First-principles data

r²SCAN+SOC run on Ta₂NbV₃Mn₆ (space group No. 65), +3% biaxial strain in the (010) plane finished: density of states within about 0.4 eV of the Fermi level = 0.391 states/eV per atom
r2SCAN run on Hf2RuCu (space group Fm-3m), -0.8% uniaxial strain along [110] finished: density = 12.85 g/cm³, mean distance to the nearest neighbour = 2.790 Å, shortest distance from Hf to its first shell of neighbours = 2.789 Å, longest distance from Hf to its first shell of neighbours = 2.806 Å, mean transverse strain = 0.293 %
PBEsol run on La3AuCu2 (space group P4/mmm) finished: resistivity times mean free path, ρλ (along c) = 11.75 10⁻¹⁶ Ω m², Poisson's ratio (Hill average) = 0.362, longitudinal speed of sound in a polycrystal = 3.241 km/s, transverse speed of sound in a polycrystal = 1.509 km/s, elastic Debye temperature = 175.3 K
PBEsol run on ZrNiCuAl (space group No. 187) finished: volume = 14.6 Å³ per atom